copper (Cu) (Fm-3m), ordered alloy with iridium at a site fraction x = 1/16 on the copper sublattice, neutral Cu15Ir cell, space group Im-3m | RPBE | mean lattice constant a (of the host's cell): 3.689 Å
molybdenum (Mo) (Im-3m), ordered alloy with tungsten at a site fraction x = 1/16 on the molybdenum sublattice, Mo15W (Pm-3m), neutral cell | DFT (r2SCAN) | mean lattice constant a (of the host's cell): 3.152 Å